Computed values

wurtzite gallium nitride (space group P63mc, #186), gallium-site mercury, charge +1, spin 1, about Cs symmetry, nucleus: Ga with 4 N at 1.93 to 1.95 Å, 3.91 Å from the atom with the most spin, mean of 2 alike by DD-PBE0 on HSE06 geometries (remark: the isotropic part lacks core polarization) → isotropic hf interaction constant a of ⁶⁹Ga -17.1 MHz, b(⁶⁹Ga) (axial hf term, A∥ = a + 2b) 1.21 MHz